r2SCAN+rVV10 run on polar orthorhombic (Pca21) Hf0.5Zr0.5O2 with Al on 6.25% of the cation sites, Ge on 3.12% of the cation sites and compensating vacancies on 1.56% of the O sites, stress-free, one quasi-random Zr15Hf14Al2GeO63 cell, uniform polarization reversal with oxygen crossing the cation planes, through Pbcm finished: average anion displacement relative to the cations = 0.825 Å, anion effective charge Z_eff averaged over its displacement = -2.02 e
ωB97M-V//ωB97X-D3(BJ) run on gas-phase reaction WF6 + HOSiH2OSiH2OH → W(OSiH2OSiH2OH)F5 + HF, second reactant: a molecular model of a pair of neighbouring silanols; surface modeled: silica (remark: not checked against measurements; a proton relay through the neighboring OH wasn't searched, and can be far lower) finished: activation enthalpy at 298 K relative to the separated reactants on the singlet surface = 48.4 kJ mol⁻¹
HISS run on m-ZrO2, point defect Mo_{Zr}, total magnetization (μB): 2 for q = 0, 3 for q = -1 (remark: the host also self-traps holes; such values missed their lab check) finished: FWHM at 0 K of the luminescence from hole capture by a centre of charge -1 = 0.52 eV
LAK on r2SCAN geometries run on amorphous InGaZnO4 quenched at 270 K/ps, O atom (bonded to 1 In, 2 Ga and 1 Zn at 1.91 to 2.34 Å), quenched structure 4, no defects (remark: such values missed their lab check; a learned potential made the glass) finished: ¹⁷O C_Q = 2.19 MHz
ωB97M-V//ωB97X-D3(BJ) run on gas-phase dissociation TaCl4(NHMe)⁺ → TaCl4⁺ + NHMe (remark: not checked against measurements) finished: D(0 K) = 1.73 eV
LAK + Landauer transport run on Σ7 (321)[-111] symmetric tilt grain boundary in rock-salt TiC (remark: the same calculation in r2SCAN missed its lab check on pure metals' clean boundaries) finished: resistance-area product = 17.8 fΩ m², mean electron reflection probability = 85.5 %, G/A (Landauer) = 0.04809 ×10¹⁵ S/m²
r2SCAN+rVV10//rev-vdW-DF2 run on NH3* → NH2* + H* on ethylbenzene-precovered Ru(0001) (1.3 molecules/nm²), 1.59 nm² cell, PhEt: ethylbenzene (remark: the same calculation in rev-vdW-DF2 missed its lab check on clean surfaces' barriers; the clean surface's cell may differ in width) finished: difference in gas-referenced transition-state energy between the covered and clean surfaces (covered − clean) = 0.37 eV
harmonic transition-state theory on r2SCAN+rVV10//rev-vdW-DF2 run on reaction Mo((CH3)3CN)2(N(CH3)2)2* → Mo((CH3)3CN)(N(CH3)2)2* + (CH3)3CN* on Mo(110) precovered with 3.4 C2H5 per nm², in-plane cell area 1.75 nm² (remark: the same calculation in rev-vdW-DF2 missed its lab check on clean surfaces' barriers; the layer rearranges into a higher form than its reference, and a lower one may exist; may be too fast, as any rise to the separated fragments isn't counted) finished: log10 of the forward rate constant in s⁻¹ at 200 °C = 6.6, log10 of the forward rate constant in s⁻¹ at 300 °C = 7.8, log10 of the forward rate constant in s⁻¹ at 400 °C = 8.7
r²SCAN run on amorphous In-Ga-Zn-O (In:Ga:Zn = 4:2:3), In atom (bonded to 6 O; 3.80 Å from the defect) at an O vacancy holding one H (charge +1; as H on metal; the missing O was bonded to 2 In and 1 Zn; nearest metals In at 2.0 Å, Zn at 2.1 Å, In at 2.1 Å, Ga at 3.5 Å and In at 3.5 Å) (remark: not checked against measurements; a learned potential made the glass; without the cell's charged background, about 0.2 eV higher per unit of positive charge; with the core hole its sign may differ) finished: initial-state contribution to the In 1s binding energy shift from the average over In atoms in the defect-free film = 0.14 eV, defect-induced initial-state shift in the In 1s binding energy of the same atom = 0.08 eV
LC-ωPBE-D3(BJ)/SMD//B3LYP-D4 run on the aqueous cleavage of the Y-O bond of Y(OH)F(H2O)-OY(OH)2(H2O) (a cluster model of Y2O3) by H2O2 (keeping its O-O bond), 3 further explicit waters, etchant at 1 mol/L, a path on which the metal first binds the new group (remark: this method missed its lab check; the change with temperature is unreliable; the metal has fewer neighbors than in many solids, so may react far more easily than its film; the metal may hold too few waters; ωB97M-V's barriers on metals are below measured ones; forms with a further bridge, which can be much lower, were left out) finished: lg(k/s⁻¹) per bond from Eyring theory at 80 °C and c(etchant) = 1 mol/L = 7.4
a collision-limit estimate on CCSD(T)//PBE0-D3(BJ) run on the gas-phase reaction BMe2(NHMe) → BMe2 + NHMe (remark: not checked against measurements) finished: log10 k∞ (s⁻¹), upper bound, 200 °C = -40.3, log10 k∞ (s⁻¹), upper bound, 300 °C = -29.8, log10 k∞ (s⁻¹), upper bound, 400 °C = -22.4
r2SCAN+rVV10//rev-vdW-DF2 run on the reaction SiCl3OCH(CH2N(CH3)2)(CH3)* → dmap* + SiCl3* on Si-terminated NiSi2(111), dmap: 1-dimethylamino-2-propoxide (remark: the same calculation in rev-vdW-DF2 missed its lab check; a lower path, on which other bonds change too, may exist; only an estimate, as no saddle converged) finished: activation energy from the adsorbed reactant = 1.76 eV, ETS relative to the gas-phase reactant = 0.46 eV
HSE06 run on alpha-quartz SiO2, (H_{i} + V_{Si}) complex, spin-1 center in the +1 charge state, symmetry close to C1 finished: spin population summed over all H atoms = 0.00 electrons, spin population summed over all O atoms = 2.00 electrons, spin population summed over all Si atoms = 0.00 electrons
r2SCAN ΔSCF on r2SCAN+rVV10 geometries run on bare RuAl(110), Cl atom (in Cl3MoO; bonded to Mo) of reacted MoOCl4 (split into Cl3MoO (on Al and Ru) and Cl (on Al and Ru)), coverage 1.00 per nm² (remark: its lab check passed, but had no case like this; other products may be lower) finished: Cl 2p3/2 binding energy (referenced to the Fermi level, calibrated to one measured line) = 197.96 eV
LDA run on tellurium-doped HfO2 in the polar Pca2_1 phase, Te on 6.25% of cation sites, stress-free, single Hf30Te2O64 special quasirandom structure, collective polarization reversal through the Pbcm intermediate with oxygen crossing the cation planes (remark: the same calculation in r2SCAN+rVV10 missed its lab check; real films switch at far lower fields) finished: theoretical intrinsic coercivity from the steepest slope of the polarization-reversal path, forward = 19.4 MV/cm, intrinsic Ec from the steepest slope of the path (backward) = 19.4 MV/cm
ωB97X-D3(BJ) run on the gas-phase reaction Si(CH3)3(N(CH3)2) + cyclo[OSiH2OSiH2OSiH2OSiH2] → Si(CH3)3(OSiH2OSiH2OSiH2OSiH2N(CH3)2), second reactant: a molecular model of a siloxane ring of four Si; surface modeled: silica finished: length of the reacting Si–N bond in the first reactant = 1.74 Å, Mayer bond order in reactant 1 of the Si–N bond involved in the reaction = 1.07, Si partial charge in the first reactant (Hirshfeld scheme) = 0.41 e, d(Si–O) of the reacting bond in the second reactant = 1.63 Å, BO_Mayer(Si–O) of the reacting bond in reactant 2 = 1.12, Hirshfeld charge of the reacting Si atom in the second reactant = 0.5 e
ωB97M-V/SMD//B3LYP-D4 run on aqueous cleavage of the Hf-N bond of Hf(NH2)3-NHHf(NH2)3 (a cluster model of a nitrogen-rich nitride of Hf) by HCl, 3 additional explicit water molecules, 1 M preassociated etchant, incoming ligand binds to the metal first (remark: this method missed its lab check; rough, as its top isn't a saddle; the metal has fewer neighbors than in many solids, so may react far more easily than its film; the metal may hold too few waters; ωB97M-V's barriers on metals are below measured ones; forms with a further bridge, which can be much lower, were left out) finished: ΔG‡ at 25 °C (maximum rise in G from the reactants or any prior minimum) = 59.2 kJ mol⁻¹, log10(k_Eyring/s⁻¹) per bond at 25 °C with 1 mol/L pre-associated etchant = 2.4
RPBE//rev-vdW-DF2 run on CH3CHCHCH adsorbed on Si-terminated PtSi(011) (axes b < a < c) (remark: the same calculation in rev-vdW-DF2 missed its lab check) finished: formation energy with CH4(g) and H2(g) as reference states = 3.61 eV
transition-state theory on ωB97M-V//PBE0-D3(BJ) run on gas-phase reaction Zn(tBu)Cl → ZnHCl + Me2C=CH2 (remark: not checked against measurements) finished: base-10 logarithm of the high-pressure limiting rate constant (in s⁻¹) at 200 °C = -10.8, base-10 logarithm of the high-pressure limiting rate constant (in s⁻¹) at 300 °C = -6.5, base-10 logarithm of the high-pressure limiting rate constant (in s⁻¹) at 400 °C = -3.5
ωB97X-D3(BJ) run on gas-phase silylation Ni(tmeda)Cl2 + Si2H6 → Ni(tmeda)(SiH3)Cl + SiH3Cl, tmeda: tetramethylethylenediamine finished: S(TS) − S(separated reactants) at 298 K and 1 bar on the triplet path = -189.8 J/(mol K), zero-point energy contribution to the activation enthalpy relative to the separated reactants on the triplet pathway = 8.0 kJ mol⁻¹
LDA run on Ti:ZrO2 in the antipolar Pbca phase, 6.25 cation% Ti, lattice-matched to the polar phase's (001) plane under -2% biaxial strain, own minimum-energy orientation, cation disorder from a single Zr30Ti2O64 SQS (remark: not checked against measurements) finished: shortest pseudocubic lattice parameter = 4.895 Å, bpc (apc ≤ bpc ≤ cpc) = 5.097 Å, largest pseudocubic lattice parameter = 5.196 Å
HSE06 run on monoclinic HfO2 [P21/c], Co migration by the interstitial mechanism, path: the lowest for long-range travel along one line, charge +2 (remark: a change of spin could lower the barrier; a rival form or path lies close; the supercell may bias an open shell's anisotropy; not checked against measurements) finished: lowest eigenvalue of the saddle-point elastic dipole tensor relative to the orientation-averaged ground state (positive for lattice expansion) = 0.6 eV, intermediate principal component of the activation elastic dipole, saddle point minus orientation-averaged ground state (positive if it expands the crystal) = 9.0 eV, highest principal value of the activation elastic dipole tensor (saddle point minus orientation-averaged ground state, positive for expansion) = 17.2 eV
ωB97M-V//ωB97X-D3(BJ) run on gas-phase NH3 elimination from Rh(NH3)⁺ leaving bare Rh⁺ (remark: not checked against measurements; an atom's spin-orbit lowering may be too small) finished: D(0 K) = 2.15 eV
RPBE//rev-vdW-DF2 run on step in which adsorbed Co(CH2CHCH2)(CO)3 and adsorbed O react to give adsorbed Co(CH2CHCH)(CO)3 and adsorbed OH on Co(0001) finished: activation energy relative to the separately adsorbed reactants = 1.11 eV
HSE06 run on an O vacancy near the interface of amorphous SiO2 on amorphous InGaZnO4 (model 2), 5.5 Å into the amorphous InGaZnO4 from interface 2, at a site bonded to 3 Ga + 1 In (remark: one site in one model) finished: total spin magnetic moment (q = 0) = 0.00 μB, smallest Ga-In spacing across the vacancy for defect charge 0 = 3.22 Å
binary-encounter-Bethe (BEB) theory on Hartree-Fock orbitals with an ωB97M-V threshold run on gaseous F3NO, name: trifluoramine oxide (remark: not checked against measurements) finished: electron-impact total ionization cross section (TICS) at 15 eV = 0.0573 Å², electron-impact total ionization cross section (TICS) at 20 eV = 0.439 Å², electron-impact total ionization cross section (TICS) at 30 eV = 1.91 Å², electron-impact total ionization cross section (TICS) at 50 eV = 3.92 Å², electron-impact total ionization cross section (TICS) at 70 eV = 4.90 Å², electron-impact total ionization cross section (TICS) at 100 eV = 5.45 Å²
harmonic transition-state theory on optB88-vdW//rev-vdW-DF2 run on decomposition of chemisorbed or physisorbed CH3C(CH3)NH to surface-bound CH3C(CH3)N and H on N/Ti-terminated TiN(100) (remark: the same calculation in rev-vdW-DF2 missed its lab check on barriers) finished: log10 of the forward rate constant in s⁻¹ at 200 °C = 2.9, log10 of the forward rate constant in s⁻¹ at 300 °C = 4.7, log10 of the forward rate constant in s⁻¹ at 400 °C = 6.0, log10 kb (s⁻¹ per site, unit coverages) at 300 °C = 7.6, log₁₀ of the surface reaction probability per collision from the gas phase at 300 °C = -2.8
harmonic transition-state theory on rev-vdW-DF2 run on H atom transfer from adsorbed CHNH2 to the Si-terminated Mo3Si(110) surface, leaving CHNH* (remark: this method missed its lab check on barriers) finished: log10 of the forward rate constant in s⁻¹ at 200 °C = 2.9, log10 of the forward rate constant in s⁻¹ at 300 °C = 4.8, log10 of the forward rate constant in s⁻¹ at 400 °C = 6.1, log10 kb (s⁻¹ per site, unit coverages) at 300 °C = 6.5
r2SCAN-D4//ωB97X-D3(BJ) run on dissociative ionization of gaseous InCl(NH2) by electron impact to give InCl + NH2⁺ + 2 e⁻ (remark: not checked against measurements) finished: 0 K thermochemical threshold energy = 12.05 eV
LAK on r2SCAN geometries run on amorphous In-Ga-Zn-O (In:Ga:Zn = 1:1:2), O atom (bonded to 1 Ga and 2 Zn; 2.70 Å from the defect) at an O vacancy (charge 0; the missing O was bonded to 1 In and 2 Zn; nearest metals In at 1.8 Å, Zn at 1.8 Å, Zn at 2.2 Å, Zn at 2.8 Å and In at 3.4 Å) (remark: such values missed their lab check; a learned potential made the glass) finished: ¹⁷O C_Q = 4.04 MHz
DD-RSH-CAM run on hexagonal GaN, point defect Cd_{Ga} finished: nearest-neighbour Cd–N distance, charge state +1 = 2.11 Å, distance of the Cd atom from the lattice site, charge +1 = 0.07 Å, nearest-neighbour Cd–N distance, charge state 0 = 2.14 Å, distance of the Cd atom from the lattice site, charge 0 = 0.07 Å, nearest-neighbour Cd–N distance, charge state -1 = 2.16 Å, distance of the Cd atom from the lattice site, charge -1 = 0.02 Å
B3LYP-D4/C-PCM run on the third transition state in the aqueous cleavage of the Si-O bond of Si(CH2Cl)(OH)2-OSiH3 (a cluster model of a low-k film or a silane's monolayer) by HF, 3 further explicit waters, etchant at 1 mol/L, associative path; at this point: Si-O breaks finished: d(Si–O) for the bond to the leaving group = 2.286 Å, imaginary frequency magnitude = 100 1/cm